{"formula": "SnGeSi2O8", "sg": "Cmm2, orthorhombic", "case": "neutral V_Si (site 2 of 2), 24-atom host supercell", "xc": "mBJ", "net spin magnetic moment per cell [μB]": 4, "largest local magnetic moment (spin contribution) [μB]": 0.775}
{"formula": "Fe2Se3O9", "sg": "P63/m, hexagonal", "case": "neutral V_Fe, 28-atom host supercell", "xc": "BLYP", "remark": "not the ground state; doubtful: the moment doesn't fit the electron count, so bands are partly filled on this k-mesh", "net spin magnetic moment per cell [μB]": 11.82, "largest local magnetic moment (spin contribution) [μB]": 3.692}
{"formula": "Ga3AlN4", "sg": "Cm", "case": "Fe substituting for Ga (site 1 of 3), 1 in 12", "xc": "DFT (PBEsol)", "net spin magnetic moment per cell [μB]": 5, "largest local magnetic moment (spin contribution) [μB]": 3.399}
{"formula": "B2SbAs", "sg": "R3m, rhombohedral", "case": "neutral V_B (next to 1 As and 3 Sb), 32-atom host supercell", "xc": "DFT (PBEsol)", "remark": "doubtful", "net spin magnetic moment per cell [μB]": 0.137, "largest local magnetic moment (spin contribution) [μB]": 0.023}
{"formula": "InGaAlP3", "sg": "P3m1, trigonal", "case": "Mg_In, at a (0001) biaxial strain of +1% (ordered structure's axes), site fraction 1/4", "xc": "r²SCAN+D4", "remark": "doubtful", "net spin magnetic moment per cell [μB]": 0.443, "largest local magnetic moment (spin contribution) [μB]": 0.054}
{"formula": "ordered Ga0.5Al1.5O3", "sg": "R3, rhombohedral", "case": "Ge_Ga, 1 out of 4", "xc": "DFT (PBE)", "net spin magnetic moment per cell [μB]": 1, "largest local magnetic moment (spin contribution) [μB]": 0.267}
{"formula": "CaGa4O7", "sg": "C2/c, monoclinic", "case": "neutral V_Ga (site 2 of 2), 24-atom host supercell", "xc": "DFT (PBE)", "net spin magnetic moment per cell [μB]": 3, "largest local magnetic moment (spin contribution) [μB]": 0.645}
{"formula": "4H-carborundum", "sg": "P63mc, hexagonal", "case": "neutral V_C (site 1 of 2), 72-atom host supercell", "xc": "DFT (PBE)", "remark": "doubtful", "net spin magnetic moment per cell [μB]": 2}
{"formula": "Ag2ZnO4", "sg": "I41/amd", "case": "Ga substituting for Zn, 1 in 4", "xc": "DFT (PBEsol)", "remark": "doubtful", "net spin magnetic moment per cell [μB]": 0.219, "largest local magnetic moment (spin contribution) [μB]": 0.011}
{"formula": "szomolnokite (H2FeSO5)", "sg": "C2/c", "case": "neutral H interstitial, 36-atom cell", "xc": "AM05", "remark": "not the ground state", "net spin magnetic moment per cell [μB]": 15, "largest local magnetic moment (spin contribution) [μB]": 3.425}
{"formula": "Sr2TiO4", "sg": "Immm", "case": "neutral Ti vacancy, under -0.75% of biaxial strain in the (100) plane, 35-atom cell", "xc": "PBEsol+U", "net spin magnetic moment per cell [μB]": 4, "largest local magnetic moment (spin contribution) [μB]": 0.639}
{"formula": "ScCuSTe", "sg": "Pmm2, orthorhombic", "case": "Ti_Sc, 1 out of 8", "xc": "DFT (r2SCAN)", "net spin magnetic moment per cell [μB]": 1, "largest local magnetic moment (spin contribution) [μB]": 0.803}